{"formula": "In3GaTe3Se", "sg": "Immm", "case": "ε_[100] = +0.8%, uniaxial", "xc": "PET-OMAD-S (machine-learned potential)", "volume [Å³/atom]": 27.0}